Simulation summary

We ran PBE on the Ti$_{Nb}$ defect in TaNb$_{2}$C$_{3}$ in No. 164 (on 1 of 8 sublattice sites) and found that its lattice constant a is 3.160 Å, its lattice constant c is 7.734 Å, its mean distance from the doped site to its 6 nearest neighbours is 2.217 Å and its change in volume per atom is -0.708 %.
When the (11-20) surface of Pb5S3Se2 in R-3m (4.2 Å film) is calculated with PET-OMat-S (machine-learned potential), the surface energy is 0.18 J/m2.
When the neutral Va$_{O}$ defect (2-fold site) in silver sesquioxide in No. 43 (Ag-rich case, periodic cell with 30 atoms) is calculated with PBEsol, the defect formation energy is 0.42 eV.
When the GaAl$_{2}$P$_{2}$As (010) surface in No. 44 (9.8 Å thick film) is calculated with HSE06@PBE, the computed smallest direct gap is 1.880 eV.
We ran PBEsol on the bct elemental tin (110) surface in No. 139 (20.1 Å thick film) and found that its work function is 4.08 eV. When Sn (β, tetragonal, I41/amd) is measured, the work function is 4.38 eV (photoelectric).
When the A7 elemental antimony (0001) surface (14.7 Å thick film) is calculated with rSCAN (remark: doubtful), the work function is 4.35 eV. In experiments on Sb (rhombohedral, R-3m), the work function is 4.6 eV.
We ran HSE06@PBE on Sn substituting for Ge in GeSi7 in Pm (1 in 4) and found that its computed widest gap near the Fermi level is 0.782 eV and its computed gap between filled and empty levels is 0.782 eV.
When CaCd$_{3}$C$_{4}$O$_{12}$ in No. 2 is calculated with r2SCAN (remark: doubtful), the hole mass (harmonic mean over directions) is 2.810 m_e.
When the Fe$_{Mo}$ defect (next to 3 S, 2 Se and 1 Te) in a sheet of Mo$_{2}$S$_{2}$SeTe (25% Fe substitution) is calculated with LDA, the net spin moment of the cell is 2 μB and the largest spin moment on one atom is 1.604 μB.
We ran PBE on the TiSnS$_{4}$ (110) surface in No. 74 (12.5 Å thick film) (remark: doubtful: it includes the strain energy of another functional's geometry) and found that its surface energy is 0.27 J/m2.
We ran PBE on the neutral Va$_{Bi}$ defect in mullite-type Bi$_{2}$Al$_{4}$O$_{9}$ (supercell size: 30 atoms) and found that its net spin moment of the cell is 1.025 μB and its largest spin moment on one atom is 0.291 μB.
We ran PBEsol+D3(BJ) on the bismuth antimonide (11$\bar{2}$0) surface in No. 160 (4.5 Å thick film) and found that its surface energy is 0.63 J/m2.
When the (100) surface of InGa2As3 in Imm2 (6.1 Å film) is calculated with PBE+D3(BJ), the ionization energy is 4.90 eV.
When WGeSi in No. 8 is calculated with r2SCAN+rVV10 (remark: doubtful: it includes the strain energy of another functional's geometry), the energy of formation is -0.10 eV/atom.
We ran revPBE+D3(BJ) on a neutral Al-on-Se antisite in a sheet of Al2SeS (36-atom cell) (remark: doubtful) and found that its work function is 4.44 eV.
We ran RPBE on the (0001) surface of hexagonal Na3Sb in P63/mmc (14.2 Å film) and found that its electron affinity is 2.09 eV. Measurements on Na3Sb (hexagonal, P63/mmc) find an electron affinity of 2.5 eV (n-type photocathode).
We ran HSE03 on a two-dimensional (2D) nanosheet of indium(II) telluride and found that its electron affinity is 3.75 eV.
When the TiW (100) surface in No. 65 (4.7 Å thick film) is calculated with PBE, the computed band gap is 0.00 eV.
We ran PBEsol on the CuPt-ordered In$_{2}$PAs (11$\bar{2}$0) surface (8.5 Å thick film) and found that its ionization energy is 5.07 eV.
When the titanium monoaluminide (10$\bar{1}$0) surface in No. 164 (5.1 Å thick film) is calculated with PBEsol (remark: doubtful: it includes the strain energy of another functional's geometry), the surface energy is 1.58 J/m2.
When the beta-nickel monoaluminide (110) surface (8.1 Å thick film) is calculated with PBE, the density of states within about 0.2 eV of the Fermi level is 0.509 states/eV per atom.
We ran PET-OMat-S (machine-learned potential) on the Ru$_{2}$GeSi (100) surface in No. 4 (9.6 Å thick film) and found that its surface energy is 1.78 J/m2.
We ran PBEsol on Ga$_{3}$AlAs$_{3}$Sb in No. 25 and found that its bulk modulus is 65 GPa.
When the Hf$_{2}$PtNiSn$_{2}$ (11$\bar{2}$0) surface in No. 160 (6.6 Å thick film) is calculated with PBEsol, the surface energy is 2.04 J/m2.
When the neutral Cu$_{Zn}$ defect in CuZnO$_{2}$ in No. 156 (36-atom cell, μ$_{i}$ = μ$_{i}$(pure element)) is calculated with PBEsol (remark: doubtful: it includes the strain energy of another functional's geometry), the defect formation energy is 2.14 eV.
We ran HSE03 on InGa3As4 in P3m1 and found that its computed band gap is 0.61 eV. In experiments on In0.25Ga0.75As (alloy, F-43m), the band gap is 1.18 eV (film, strained on GaAs, optical measurement).
When Mg$_{2}$CdZnO$_{4}$ in No. 38 is calculated with MACE-MPA-0 (machine-learned potential) (remark: without LO-TO splitting), the top optical phonon is 565 cm-1.
When Ru2PAs in Pmn21 is calculated with PBEsol, the lattice constant a is 3.204 Å, the lattice constant b is 5.618 Å, the lattice constant c is 6.243 Å, the density is 9.103 g/cm³, the mean distance to the nearest neighbour is 2.406 Å and the shortest distance between two atoms is 2.377 Å.
When Hf2Sn2S5Se3 in Pm is calculated with rev-vdW-DF2, the volume is 24.0 Å³/atom.
When MgZnO2 in R3m (under +3% of biaxial strain in the (0001) plane ({111} on the underlying cubic axes)) is calculated with WC, the computed widest gap near the Fermi level is 1.460 eV and the computed gap between filled and empty levels is 1.460 eV. As measured, Mg0.5Zn0.5O (alloy) has a band gap of 4.5 eV (film, metastable solid solution).
When EuAl$_{3}$Ga in No. 107 is calculated with PET-OMat-S (machine-learned potential), the shear modulus (Hill average) is 32.52 GPa, the Young's modulus (Hill average) is 82.90 GPa, the highest zone-centre vibration of the computed cell is 352.5 cm⁻¹ and the energy of mixing from EuGa4 and EuAl4 in the I4/mmm structure is -33.20 meV/atom.
We ran vdW-DF on the neutral Se$_{S}$ defect (site 1 of 6) in Mo$_{3}$TaS$_{6}$Se$_{2}$ in No. 156 (supercell size: 36 atoms) and found that its density of states within about 0.4 eV of the Fermi level is 0.179 states/eV per atom.